Task: estimate the r2SCAN result for open-framework Si (Si24) (remark: without LO-TO splitting).
Answer: ω_max(Γ) 537 cm-1
In the lab, Si (diamond, Fd-3m) shows a highest zone-centre phonon of 521 cm⁻¹ (Raman scattering).

Q: What does r2SCAN give for the Nb-Mn-Ru-Ir compound NbMnRuIr [F4̄3m] (+1% biaxial strain in the (111) plane) (remark: without LO-TO splitting)?
A: The ω_max(Γ) is 237 cm-1.

Q: What does r2SCAN give for Ta2O5 [Cmmm] (started as P2/m) (remark: without LO-TO splitting)?
A: The ω_max(Γ) is 859 cm-1.

Q: What does MACE-MPA-0 (machine-learned potential) give for the Ti-Cu-Zn-Al compound TiCu₄ZnAl₂ [P4/mmm] (remark: without LO-TO splitting)?
A: The ω_max(Γ) is 287 cm-1.

Task: estimate the PBEsol result for copper niobium oxide (CuNbO₃) [C2/m] (remark: without LO-TO splitting).
Answer: ω_max(Γ) 877 cm-1

Task: estimate the PBEsol result for MgTl₂SiSe₄ [I4̄2m] (remark: without LO-TO splitting).
Answer: ω_max(Γ) 403 cm-1

Task: estimate the PBEsol result for Na₂MgC₂O₆ [R3̄m] (remark: without LO-TO splitting).
Answer: ω_max(Γ) 1465 cm-1

Q: What does PBEsol give for In₇N₂P₄As [R3m] (-2.25% uniaxial strain along [11-20], other dimensions held) (remark: without LO-TO splitting)?
A: The ω_max(Γ) is 509 cm-1.

Q: What does PBEsol give for titanium niobium carbide (TiNb₃C₄) [Pm3̄m] (on the lattice of Nb3CrC4) (remark: without LO-TO splitting)?
A: The ω_max(Γ) is 634 cm-1.

Q: What does PBEsol give for Ba4ZnCd [Cmmm] (remark: without LO-TO splitting)?
A: The ω_max(Γ) is 98 cm-1.

Task: estimate the PBEsol result for the Ca-Zr-Ir compound CaZrIr₂ [P4/mmm] (remark: without LO-TO splitting).
Answer: ω_max(Γ) 257 cm-1

Q: What does r2SCAN give for barium copper cadmium sulfide (Ba₂Cu₂Cd₂S₅) [C2/m] (+1% uniaxial strain along [001]) (remark: without LO-TO splitting)?
A: The ω_max(Γ) is 297 cm-1.

Q: What does PBEsol give for MgTiGa2 [P4/mmm] (+1.6% uniaxial strain along [001], other dimensions held) (remark: without LO-TO splitting)?
A: The ω_max(Γ) is 320 cm-1.

Q: What does r2SCAN give for Pt₂Cu₂AsPS₄ [Cm] (at 4 GPa) (remark: without LO-TO splitting)?
A: The ω_max(Γ) is 457 cm-1.

Q: What does PET-OMat-S (machine-learned potential) give for Au₂InBS₄ [I4̄] (remark: without LO-TO splitting)?
A: The ω_max(Γ) is 576 cm-1.

Task: estimate the r2SCAN result for indium gallium phosphide (In₃GaP₄) [Pmm2] (remark: without LO-TO splitting).
Answer: ω_max(Γ) 353 cm-1

Task: estimate the BEEF-vdW result for calcium zinc oxide (CaZnO₂) [P3₁21] (remark: without LO-TO splitting).
Answer: ω_max(Γ) 573 cm-1

Task: estimate the HISS result for scandium manganese silicide (ScMn₂Si₂) [I4/mmm] (remark: doubtful; without LO-TO splitting).
Answer: ω_max(Γ) 509 cm-1

Task: estimate the PET-OMat-S (machine-learned potential) result for lanthanum scandium silicide (LaSc₂Si₃) [P4/mmm] (remark: without LO-TO splitting).
Answer: ω_max(Γ) 261 cm-1

Q: What does rVV10 give for Sb₄Se₃ [Pnma] (remark: without LO-TO splitting)?
A: The ω_max(Γ) is 194 cm-1.

Q: What does MACE-MPA-0 (machine-learned potential) give for magnesium iron oxide (MgFeO₂) [I4₁/amd] (remark: doubtful: it relaxed to a cell whose proportions differ from the given one's by over 8%; without LO-TO splitting)?
A: The ω_max(Γ) is 445 cm-1.

Task: estimate the PBEsol result for the Mn-Cu-In compound MnCu₄In [F4̄3m] (remark: without LO-TO splitting).
Answer: ω_max(Γ) 346 cm-1

Q: What does HSE06 give for rocksaline MgMoN₂ (+4.5% biaxial strain in the (10-10) plane, other dimensions held) (remark: without LO-TO splitting)?
A: The ω_max(Γ) is 745 cm-1.

Task: estimate the HSE06 result for the Sc-Pt-Ni-Cu compound ScPtNiCu [Pmmm] (remark: without LO-TO splitting).
Answer: ω_max(Γ) 260 cm-1